1. Sc$_{5}$Se$_{4}$Si (I4/m): DFT (r2SCAN) unscreened free-carrier plasma energy ħω_p 4.08 eV, smallest eigenvalue of the unscreened plasma frequency tensor 3.70 eV, lowest plasmon energy 18.15 eV, α$_{s}$ (opaque sample) 56 %, VLT (10 nm film) 48 %, energy width ΔE of the hyperbolic window 0.00 eV
2. K2AuAt (P21/m): r2SCAN+rVV10 formation energy from the elements -0.84 eV atom⁻¹
3. Ca2HgCl6 (C2/m): r2SCAN+rVV10 mean net atomic charge of Ca from Bader analysis 1.60 e, mean net atomic charge of Hg from Bader analysis 0.95 e, mean net atomic charge of Cl from Bader analysis -0.69 e
4. Fe$_{3}$Ge$_{2}$Y (P6$_{3}$/mmc): DFT (r2SCAN) CIELAB lightness L* 77, a* (CIELAB colour) 2, b* value 7, CIELAB chroma 7
5. Co$_{2}$RhZr$_{8}$ (C2/m): DFT (r2SCAN) unscreened free-carrier plasma energy ħω_p 2.29 eV, smallest eigenvalue of the unscreened plasma frequency tensor 2.03 eV, lowest plasmon energy 16.26 eV, α$_{s}$ (opaque sample) 41 %, VLT (10 nm film) 19 %, energy width ΔE of the hyperbolic window 0.00 eV
6. F$_{8}$KPd$_{2}$Zn (P$\bar{1}$): hybrid DFT (HSE06) calculated minimum direct band gap 0.65 eV
7. GaSn$_{2}$Zn (P4/mmm): DFT (r2SCAN) Zn 3d projected DOS at the Fermi level (states/eV per Zn atom) 0.009, Ga 4s projected DOS at the Fermi level (states/eV per Ga atom) 0.12, Ga 4p projected DOS at the Fermi level (states/eV per Ga atom) 0.25, Sn 5s projected DOS at the Fermi level (states/eV per Sn atom) 0.087, Sn 5p projected DOS at the Fermi level (states/eV per Sn atom) 0.42
8. CsCu2TaS4 (Ama2): r2SCAN+rVV10 Ta quadrupolar coupling magnitude 815 MHz, frequency of the uppermost Ta NQR line 174 MHz
9. AgCrHfS$_{4}$ (Imma): DFT (r2SCAN) mean Bader atomic volume of silver 21.3 Å³, mean Bader atomic volume of chromium 10.1 Å³, mean Bader atomic volume of hafnium 12.3 Å³, mean Bader atomic volume of sulfur 24.7 Å³
10. K2ThP2 (P-3m1): r2SCAN+rVV10 minimum Th–P interatomic distance 2.98 Å, minimum K–P interatomic distance 3.09 Å
11. NbO2 (C2/m): DFT (r2SCAN) Nb 4d projected DOS at the Fermi level (states/eV per Nb atom) 0.37, O 2p projected DOS at the Fermi level (states/eV per O atom) 0.026
12. NH$_{4}$CN$_{7}$ (P2$_{1}$): r2SCAN+rVV10 conduction-band effective mass 17.00 m0
13. CuNbSi (P4/nmm): DFT (r2SCAN) elastic stiffness constant C$_{11}$ 301 GPa, elastic stiffness constant C$_{12}$ 160 GPa, elastic stiffness constant C$_{13}$ 123 GPa, elastic stiffness constant C$_{33}$ 340 GPa, elastic stiffness constant C$_{44}$ 108 GPa, elastic stiffness constant C$_{66}$ 167 GPa
14. Mg$_{3}$O$_{6}$Po (R$\bar{3}$): DFT (r2SCAN) m$_{h}$ (∥ ab) 4.8 m0, m*$_{h}$,∥c 4.8 m0
15. Al$_{3}$IrSc$_{2}$ (P6$_{3}$/mmc): DFT (r2SCAN) interband imaginary permittivity ε″ at 3 eV 12, interband imaginary permittivity ε″ at 5 eV 9.2
16. SeTe$_{2}$Zr$_{2}$ (P$\bar{3}$m1): r2SCAN+rVV10 (remark: metallic, and in good metals electrons carry most of the heat) bulk modulus divided by modulus of rigidity 1.80, longitudinal sound velocity v$_{L}$ 3.29 km s⁻¹, transverse speed of sound 1.86 km s⁻¹, v$_{m}$ 2.07 km s⁻¹, T$_{D}$ 206 K, minimum lattice thermal conductivity 0.44 W m-1 K-1